Compound, Symmetry, System, Theory, Remark, Result
TaPt2Ni, Pmmn, "(100) surface, 8.8 Å film", r2SCAN+rVV10, -, E_surf 2.6 J/m2
HfTaAl4, F-43m, -, revTPSS, -, DOS within ~0.4 eV of EF 0.461 states/eV per atom
Au2ZnGa2, P-3m1, "(0001) face, 15.8 Å thick", r²SCAN, -, theoretical band gap Eg 0.0 eV
Hf5Si4, P63/mcm, "As-for-Si substitution (8-fold site), 12.5% As doping", r2SCAN+SOC, -, DOS within ~0.4 eV of EF 0.371 states/eV per atom
Mg6Y3ScCo4, Cm, -, r2SCAN+rVV10, -, DOS within ~0.4 eV of EF 0.749 states/eV per atom; mixing enthalpy with respect to Cmmm Mg3Y2Co2 and Cmmm Mg3Sc2Co2 9.916 meV/atom
SnCoGe, F-43m, "(110) face, 14.5 Å thick", HSEsol, doubtful, DOS within ~0.2 eV of EF 0.404 states/eV per atom
Ba2SrAlO, P4/mmm, -, GGA-PBEsol, -, theoretical band gap Eg 0.0 eV
YNi2Zn3, P6/mmm, "Lu-for-Y substitution, on 1 of 6 sublattice sites", OFR2, doubtful: it includes the strain energy of another functional's geometry, substitution energy E_sub 0.1 eV
RbK2Cu3As2, R-3m, "P-for-As substitution, on 1 of 8 sublattice sites", HSE, -, theoretical largest Eg near the Fermi energy 2.066 eV; theoretical energy gap between occupied and unoccupied states 2.066 eV
AgNCO, P21/m, "Te substituting for Ag, 1 in 8", rVV10, -, total magnetic moment per cell 1 Bohr magnetons; largest atomic spin magnetic moment 0.252 Bohr magnetons
orthorhombic perovskite YGaO3, -, "(001) face, 7.9 Å thick", r²SCAN, -, E_vac − E_VBM 6.3 eV
CaCo5Zn7, C2, -, PBEsol+DMFT, -, long-time d-shell moment in the paramagnet (maximum over sites) 0.803 Bohr magnetons; maximum short-time (τ = 0) d-shell moment 1.528 Bohr magnetons
Ag2Au6Al, Immm, -, PET-OMAD-S (machine-learned potential), -, bulk modulus B 142 GPa
Rb2SrZn2Se2S2, Cm, -, revTPSS, doubtful: it includes the strain energy of another functional's geometry, formation energy -1.2 eV atom⁻¹
Pd3Ni, I4/mmm, -, HSE03, "doubtful: the run may have ended in a false, metastable or unconverged electronic or spin state", DOS within ~0.2 eV of EF 0.658 states/eV per atom; degree of spin polarisation around EF -70.91 %; largest atomic spin magnetic moment 1.348 Bohr magnetons
KH, Fm-3m, "Na substituting for K, 1 in 16", LDA, doubtful: it includes the strain energy of another functional's geometry, substitution energy E_sub 0.3 eV
ordered Mg0.25Cd0.75O, Cmmm, "neutral missing Mg atom, 32-atom supercell", TM, "doubtful: the moment doesn't fit the electron count, so bands are partly filled on this k-mesh", total magnetic moment per cell 0.644 Bohr magnetons; largest atomic spin magnetic moment 0.057 Bohr magnetons
Sc5SnSe4, I4/m, -, r²SCAN, -, volume 22 Å3/atom
AuAg3, Cmcm, "(001) face, 4.7 Å thick", PET-OMat-S (machine-learned potential), -, E_surf 0.7 J/m2
TaRu3Si2, P4/mmm, "(110) face, 8.2 Å thick", r²SCAN, -, avg. NN distance rNN 2.517 Å; vertical distance between the film's topmost and bottommost nuclei 6.330 Å; min. internuclear distance 2.434 Å
SC16 gallium arsenide, -, "vanadium-for-Ga substitution, on 1 of 16 sublattice sites", GGA-PBEsol, -, total magnetic moment per cell 2.028 Bohr magnetons; largest atomic spin magnetic moment 1.740 Bohr magnetons
Ir2Rh, Immm, "(001) surface, 4.0 Å film", HISS, -, theoretical band gap Eg 0.0 eV
V4Pd, Fmmm, "(100) face, 10.7 Å thick", WC, -, DOS within ~0.2 eV of EF 1.268 states/eV per atom
NbSnPt2S8, C2/m, -, r2SCAN+rVV10, -, a 22.84 Å; unit-cell edge length b 3.533 Å; c-axis length 6.281 Å